Calculated properties

Cd1 Cs1 Se3 Y1 (space group Cmcm), temperature: 600
functional: Boltzmann equation in r²SCAN+rVV10
direction-averaged lattice contribution to the thermal conductivity at 600 K from Boltzmann transport theory at the r2SCAN level: 0.69 W/m·K
smallest principal value of the lattice thermal conductivity tensor at 600 K from the Boltzmann transport equation with r²SCAN: 0.34 W/m·K
max/min LTC anisotropy at 600 K (DFT-r2SCAN + BTE): 2.87
average phonon linewidth-to-frequency ratio at 600 K from the Boltzmann transport equation with r2SCAN: 4.83 %